Calculated properties

1. (110)-oriented α-PdCl2, reaction Pd* + NMe3(g) → Pd(NMe3)* at a top Pd atom (originally bonded to 4 Cl), 1.55 nm² surface cell: r²SCAN+rVV10 (remark: not checked against measurements; a state may be metastable) ΔE of ligand uptake -0.50 eV
2. pristine Mo(110), ordered monolayer of the carboxylic acid C7H5F9O2 (R-COOH → RCOO* + ½ H2, R = 1H,1H,2H,2H-perfluorohexyl), grafting density 2.38 molecules/nm², 1 per simulation cell: r²SCAN+rVV10 on rev-vdW-DF2 geometries (remark: this kind of calculation missed its lab check; such changes were mostly too negative; a carboxylate has bent over, and binds through its carbon too) ΔWF upon coating 0.37 eV
3. Pca2₁ Hf0.5Zr0.5O2 with 3.12% Ba on cation sites, compensated by vacancies on 1.56% of O sites, (001) film, ε_xx = ε_yy = -2%, single SQS cell (Zr16Hf15BaO63), lowest unconstrained switching pathway found, 32 f.u. switched: r²SCAN (remark: not checked against measurements) polarisation switching barrier 29.7 meV per formula unit
4. silylated α-cristobalite SiO2(101) (OSiMe3 coverage 2.4 nm⁻², OH coverage 2.4 nm⁻²), band of the antisymmetric deformation of CH3 bonded to Si (6 modes per cell) at the reacting site after the step O-H* + HfCl4 → O-HfCl3* + HCl, cell area 1.6 nm²: GGA-PBEsol (remark: not checked against measurements; one of several forms of this termination; the product may have lower forms) out-of-plane IR intensity per cell 5.4 km/mol
5. [WOF4(H2O)]⁻(aq), spin-1/2 octahedral complex: ωB97M-V/SMD//B3LYP-D4 with 12 explicit outer waters net IAO charge on the outer-sphere waters -0.03 e
6. Zn-Te bond breaking by H3PO4(aq) in ZnTe modeled as a Zn(OH)(H2O)2-TeH cluster, 3 added explicit waters, c(etchant) = 1 mol/L, via initial addition of the new group to the metal: LC-ωPBE-D3(BJ)/SMD//B3LYP-D4 (remark: this method missed its lab check; includes the metal's uptake of water; the metal may hold too few waters) G_rel of the reactant complex (RC) at 25 °C, with the infinitely separated reactants set to zero -39.3 kJ/mol, Gibbs free energy of the first transition state (Zn-O bond formation) relative to the separated reactants at 25 °C -14.2 kJ/mol, G(intermediate) − G(separated reactants) at 25 °C (bond intact, new non-aqua ligand on the metal) -55.9 kJ/mol, G_rel(TS2) at 25 °C (Zn–Te bond rupture, isolated reactants = 0) -10.9 kJ/mol, G(product complex) − G(separated reactants) at 25 °C -18.3 kJ/mol
7. adsorbate-free β-Ga2O3(010), ligand transfer O* + TiF4 → O-TiF3* + F*, which hands F to a top Ga atom (originally bonded to 3 O), 1.37 nm² surface cell: HSE06-D3(BJ)//r²SCAN+rVV10 (remark: not checked against measurements; the surface is metastable, as it has a lower form) ΔE_ads before reaction (negative if bound) -2.99 eV, reaction energy from the separated reactants to the product -3.10 eV
8. Ta(CH3)2Cl2* dissociation into Ta(CH3)Cl2* + CH3* on the nitrogen-terminated (10-11) surface of ε-TaN: rev-vdW-DF2 (remark: this method puts whole depositions too far uphill) ΔE of reaction with adsorbates at infinite separation -0.59 eV
9. one additional F atom incorporated in an amorphous Ta4N matrix, averaged over cells: r²SCAN on a learned potential's geometries (remark: a learned potential made the glass; too high, as those sites weren't relaxed in DFT) median relative energy of the remaining sites above the ground-state site 2.00 eV
10. Pd2Si (space group P-62m), interstitial W: optB86b-vdW on r²SCAN geometries (remark: not checked against measurements; a lower, disordered structure isn't counted; it pushes an atom of Pd off its site) E_sol(W) vs. bulk W 2.79 eV
11. GaN, iron at an interstitial site, N↑ − N↓ equivalent to 4 μB at q = +2 and 3 μB at q = +1: r²SCAN (remark: the carrier changes its orbital on the way; a real capture probably passes through an excited state; such barriers missed their lab check, and real ones can be far lower) E_b (Marcus), electron capture, q = +2 0.08 eV, classical barrier for hole capture at charge state +1 (configuration-coordinate diagram) 0.26 eV, Marcus barrier for valence-band hole capture by the +1 charge state 0.09 eV
12. cleavage of chlorine from surface-bound SiCl3I, with SiCl2I and Cl both staying adsorbed, on Mo5Si3(110) terminated by silicon: r²SCAN+rVV10//rev-vdW-DF2 (remark: not checked against measurements) ΔE of reaction with adsorbates at infinite separation -1.35 eV
13. isolated slab with 6 metal-atom layers built from bulk ferroelectric Pca21 ZrO2 in the (111) orientation, P along c, +P face capped with 1 OH⁻ and −P face with 1 H⁺, 2 La substituting Zr plus 1 O vacancy per 46 Å² cell, dopants in the top cation layer of the +P face: one-shot HSE06 on r²SCAN+rVV10 orbitals and geometries (remark: not checked against measurements; sensitive to the arrangement of H; the k-mesh can miss a band edge) ionisation potential at the positive polar surface 6.28 eV, ionization potential (IP) of the negative polar face 7.05 eV, E_ea (positively polarised face) 0.79 eV, electron affinity of the negative polar surface 1.56 eV, calculated band gap E_g (counting any surface states) 5.49 eV
14. one additional Cl atom incorporated in an amorphous W64B20N16 matrix, in one cell, at the most stable site, with nearby atoms W 2.40, W 2.47, W 2.48, N 2.72, W 2.77 Å away, without zero-point energy: r²SCAN (remark: not checked against measurements; a most stable site has a host atom moved to another place, and a lower one may have been missed; a learned potential made the glass) energy of solution per solute atom at the most favorable site with respect to gas-phase Cl2 0.58 eV
15. isolated slab with 8 metal-atom layers built from bulk ferroelectric Pca21 HfO2 in the (101) orientation, top and bottom surfaces each with 5 adsorbed H2O per 36 Å² cell, polar direction c: r²SCAN+rVV10 (remark: not checked against measurements; the bare film is only metastable; some molecules are loosely bound and turn easily; sensitive to the arrangement of H) IE shift vs. bare film (from bulk E_v, avg. of both faces) -0.26 eV
16. cassiterite (O2Sn), manganese-on-tin substitution, N↑ − N↓ equivalent to 3 μB at q = 0 and 4 μB at q = -1: HISS (remark: such values missed their lab check) Franck–Condon shift d_FC in charge state 0, from the geometry of charge state -1 1.19 eV, S (q = 0, from the q = -1 geometry) 21, energy of the effective phonon mode at charge 0, 1D configuration coordinate for the 0/-1 transition 52 meV, Franck–Condon shift d_FC in charge state -1, from the geometry of charge state 0 1.28 eV, S (q = -1, from the q = 0 geometry) 24, energy of the effective phonon mode at charge -1, 1D configuration coordinate for the 0/-1 transition 48 meV
17. indium zinc oxide (amorphous, 1 In per 5 Zn), O atom (bonded to 1 In and 3 Zn; 2.77 Å from the defect) at interstitial H (charge +1; as a hydroxyl; nearest metals Zn at 2.3 Å, Zn at 2.4 Å, Zn at 2.5 Å, Zn at 2.6 Å and Zn at 3.1 Å): HSE06 on r²SCAN geometries (remark: such values missed their lab check; a learned potential made the glass) C_Q(¹⁷O) 2.13 MHz
18. reaction of adsorbed cyclo[CCHCHCHCHCH] with adsorbed O to adsorbed cyclo[CCCHCHCHCH] and OH on Ir(100): RPBE//rev-vdW-DF2 (remark: the barrier may be too low, as DFT didn't follow the whole path) transition-state energy relative to the separately adsorbed reactants 0.88 eV
19. clean GaP(110), etch step CCl4(g) → CCl3 (near the surface, with no covalent bond to it) + Cl (on 1 Ga) (CCl4 breaking its C-Cl bond), 1.25 nm² surface cell: RPBE//r²SCAN+rVV10 (remark: not checked against measurements) ΔE_ads before reaction (negative if bound) 0.28 eV, reaction energy from the separated reactants to the product 0.75 eV
20. reaction Rh(acac)(cod)* → Rh(cyclo[CCH2CH2CHCHCH2CH2CH])(acac)* + H* on Rh(211) precovered with 11.2 H per nm², 1.78 nm² cell, acac: acetylacetonate, cod: 1,5-cyclooctadiene: optB88-vdW//rev-vdW-DF2 (remark: the same calculation in rev-vdW-DF2 missed its lab check on clean surfaces' barriers; the clean surface was searched harder than the layer; it binds differently on the clean surface) change in apparent activation energy relative to the clean surface, both measured from the gas phase 1.24 eV
21. θ-CuAl2 with Mg substituted on Cu sites at the (112)[1-10] symmetric tilt grain boundary, 1 solute atom per 0.83 nm²: GGA-PBEsol (remark: not checked against measurements) energy of the solute at its most stable segregation site minus that on a substitutional site in bulk CuAl2 -0.94 eV
22. bare Ru(0001) surface, band of the rock of CH3 bonded to C (mixed with the wag of CH2 bonded to C and Zn; the 2nd highest in wavenumber of 4 such; one mode per cell) at the reacting site before the step ZnEt* → Zn* + Et* (earlier: ZnEt2 dissociates at its bond to Et), cell area 1.0 nm²: r²SCAN+rVV10 (remark: such values missed their lab check in r2SCAN+rVV10) harmonic vibrational wavenumber ν̃ 1144 1/cm, harmonic frequency with H replaced by D 945 1/cm
23. reaction Al(CH3)(Cp)* → Al(CH3)* + (Cp)* on Al-terminated NiAl(100): harmonic transition-state theory on optB88-vdW//rev-vdW-DF2 (remark: the same calculation in rev-vdW-DF2 missed its lab check on barriers; no saddle, as the path falls straight to the products) log10 of the reverse rate constant in s⁻¹ at 300 °C, per site at unit coverages 1.7
24. a shorted capacitor of polar (Pca21) Hf0.5Zr0.5O2 (001) between Ti-ended TiN(111) electrodes, 8 cation planes thick, ordered alloy, rock-salt TiN strained to fit the film, abrupt single-domain model, polarization counted from cubic fluorite, with Ta in place of all the outermost cations and 1/2 O added for each outermost cation at its top interface, polarized away from the top interface: PBEsol with a finer k-mesh on r²SCAN+rVV10 geometries (remark: the same calculation in HSE06 missed its lab check; the film became distorted at an interface) electron Schottky barrier height with polarization pointing away from the interface 1.13 eV, electron barrier Φ_e at the interface with positive bound polarization charge 0.29 eV, hole barrier height for polarization directed away from the interface 2.88 eV, p-type Schottky barrier with polarisation pointing towards the interface 3.72 eV